## In3Ga2P5 [Imm2, No. 44]
DFT (PBEsol) results
longitudinal wave velocity of the polycrystalline aggregate: 5.216 km s⁻¹
v_t (polycrystal): 2.909 km s⁻¹
Debye temperature derived from elastic moduli: 338.4 K

## SbInF6 [R-3, No. 148]
hybrid DFT (HSE06) results
remark: doubtful: it relaxed to a cell whose proportions differ from the given one's by over 8%
calculated direct band gap: 4.816 eV
hole effective mass m_h* harmonically averaged over directions: 1.015 m_0

## Co3V2O8 [P-1, No. 2]
PBEsol+DMFT results
largest local d moment surviving at long times in the paramagnet: 2.872 μ_B
max. d-shell μ_inst: 2.903 μ_B

## Cs2RbBi3Te2SSe3 [P1]
TASK results
calculated E_g: 1.92 eV